BaSrZr$_{2}$O$_{6}$ (space group No. 38), +3.6% biaxial strain parallel to (001) by DFT (PBEsol) -> strain normal to the (001) plane -2.636 %
Ga2AlAs3 (space group P3m1) by DFT (PBE) -> elastic constant C33 132.0 GPa, elastic constant C44 35.76 GPa, Poisson's ratio (Hill average) 0.237, Vickers hardness (empirical estimate) 6.111 GPa, longitudinal speed of sound in a polycrystal 5.065 km/s, transverse speed of sound in a polycrystal 2.975 km/s
stannous oxide, two-dimensional crystal, uniaxial strain of +1% in the sheet plane, transverse to the shortest primitive vector by DFT (PBEsol) -> ionization energy 5.45 eV
V$_{4}$CN$_{3}$ (space group No. 221) by SCAN -> density of states within about 0.2 eV of the Fermi level 0.758 states/eV per atom
PbHgS2 (space group P3m1) by optB88-vdW -> volume 31.5 Å³ per atom
PbZnSe2 (space group R-3m), -3.6% biaxial strain in the (0001) plane by DFT (PBEsol) -> volume 22.1 Å³ per atom
RhAl$_{3}$ (space group No. 221) by DFT (PBE) -> density of states within about 0.2 eV of the Fermi level 0.329 states/eV per atom, shear modulus (Hill average) 45.43 GPa, Young's modulus (Hill average) 122.8 GPa, elastic constant C11 203.5 GPa, elastic constant C12 104.5 GPa, elastic constant C44 42.90 GPa
SiGeO4 (space group P1), at 2 GPa by DFT (PBEsol) -> volume 15.9 Å³ per atom
CdHgSnS$_{4}$ (space group No. 82) by PBE0 -> calculated smallest direct gap 2.593 eV
SrCuOS (space group No. 63) by DFT (PBEsol) -> volume 18.4 Å³ per atom
La$_{2}$Ru$_{6}$SiGe$_{3}$ (space group No. 187), ε$_{biax}$ = -3.6% in the (0001) plane, all other strains zero by PET-MAD-S 1.6 (machine-learned potential) -> energy relative to the unstrained cell 51.87 meV/atom, mean in-plane stress, positive in tension -14.63 GPa
Pb$_{2}$SeTe (space group No. 99), -1% [001] uniaxial strain by DFT-LDA -> lowest optical phonon at the zone centre (negative if imaginary) -31.49 cm⁻¹